{"compound": "one H2S molecule on free-standing graphene with a six-atom hole (one ring)", "system": "dissociated and chemisorbed", "method": "r2SCAN+rVV10", "remark": "one such state, which may not be the lowest", "centre-of-mass distance to the sheet's mid-plane [angstrom]": 0.00, "in-plane c.m. offset from the middle of the defect [angstrom]": 1.13, "Bader charge of the molecule's atoms together [e]": 0.28, "minimum molecule–sheet distance d(S_mol–C_sheet) [angstrom]": 1.78, "minimum molecule–sheet distance d(H_mol–C_sheet) [angstrom]": 1.08, "longest S-H distance between the molecule's formerly bonded atoms [Å]": 2.980}